{"compound": "Al₃BN₂P₂", "space_group": "P4̄m2", "system": "+2.4% (001) biaxial strain, out-of-plane dimension fixed", "method": "HISS", "lowest optical phonon at the zone centre (negative if imaginary) [cm⁻¹]": 196.4}
{"compound": "ordered Sc₀.₃₇₅In₀.₃₇₅Ga₀.₂₅N", "space_group": "P2/m", "system": "+2.4% (010) biaxial strain", "method": "DFT (PBEsol)", "lowest optical phonon at the zone centre (negative if imaginary) [cm⁻¹]": -82.91, "mean electronic relative permittivity": 10.00, "long-wavelength refractive index (mean over directions)": 3.162}
{"compound": "Sc2AlF9", "space_group": "P-3m1", "system": "-1.6% biaxial strain in the (0001) plane", "method": "r²SCAN+D3(BJ)-ATM", "lowest optical phonon at the zone centre (negative if imaginary) [cm⁻¹]": -25.54, "mean electronic relative permittivity": 2.050, "long-wavelength refractive index (mean over directions)": 1.432, "birefringence (extraordinary less ordinary index)": 0.014}
{"compound": "HfTeCl₂", "space_group": "R3m", "method": "rev-vdW-DF2", "lowest optical phonon at the zone centre (negative if imaginary) [cm⁻¹]": 96.64}
{"compound": "CsAg₂ScP₂O₈", "space_group": "P3̄m1", "method": "hybrid DFT (HSE06)", "lowest optical phonon at the zone centre (negative if imaginary) [cm⁻¹]": -167.4}
{"compound": "ordered Ba₀.₅Ca₀.₅InAlTe₄", "space_group": "P422", "system": "-3% (001) biaxial strain, out-of-plane dimension fixed", "method": "DFT (PBEsol)", "lowest optical phonon at the zone centre (negative if imaginary) [cm⁻¹]": 37.88}
{"compound": "Ru2IrSi3", "space_group": "P4/mmm", "method": "hybrid DFT (HSE06)", "lowest optical phonon at the zone centre (negative if imaginary) [cm⁻¹]": 88.04}
{"compound": "ordered GaSbTe₀.₅S₁.₅Se", "space_group": "P1", "method": "DFT (r2SCAN)", "lowest optical phonon at the zone centre (negative if imaginary) [cm⁻¹]": 40.32}